Calculated properties

According to r2SCAN+rVV10, the reaction Ge-Ge + HF → Ge-F + H-Ge of one molecule with one Ge-Ge bond in GeSe (amorphous) (reactant complex, at a typical 2.55 Å Ge–Ge bond, attacked Ge bonded to 2 Se and 2 Ge, leaving Ge to 3 Se and 1 Ge at 105°, 115° and 132° to the bond) (remark: a learned potential made the glass) has a distance between the attacked and leaving Ge atoms of 2.53 Å, a d(Ge–F) between the attacked atom and the F from the molecule of 2.60 Å, a separation between the incoming molecule's F and the transferred H of 0.99 Å and a distance d(Ge–H) between the leaving and transferred atoms of 2.99 Å.